Pt2NiAgAl6 (P3m1) | r2SCAN | formation energy per atom: -0.70 eV atom⁻¹